MnNa$_3$O$_4$ (Pmn2$_1$) by r2SCANh => energy gap at the r²SCANh level 3.00 eV, minimum direct gap minus fundamental gap from r2SCANh 0.04 eV
CoIrMnSi (F-43m) by r²SCAN => largest local moment 3.33 μ_B, saturation magnetization 1.28 T, absolute spin polarisation at the Fermi level 14 %, min(E$_{non}$-FM) − E$_{FM}$ 104.1 meV per magnetic atom
CCrMn$_2$Si (Cmcm) by r²SCAN => volume per atom 11 Å^3/atom
Ca$_2$InRu (Pmma) by r²SCAN => heat of formation -0.2 eV per atom